| compound | case | theory | remark | core-level Al 2p3/2 binding energy (from the vacuum level of the adsorbate-free surface, calibrated to one measured line) [eV] |
|---|---|---|---|---|
| amorphous Al$_{2}$O$_{3}$ bearing 7.2 OH groups per square nanometer | surface Al atom (bonded to 4 O, and to O of the adsorbate; 1.5 Å below the adsorbate-free surface's top heavy atom) beside reacted HCHO (turned into CH3O2 (with OH from the slab, on Al)), coverage 0.90 per nm² | HSE06 ΔSCF on r2SCAN+rVV10 geometries | one small patch, and a learned potential made the glass; the surface is metastable, as it has a lower form; its calibration, in a metal, may not carry over; other products may be lower | 79.62 |